Computed values

Crystal & Space group & Functional & Remark & Top optical phonon [cm-1] \\
\hline
K$_{2}$AlH$_{5}$ & P4/mmm, tetragonal & PET-OMat-S (machine-learned potential) & without LO-TO splitting & 1466 \\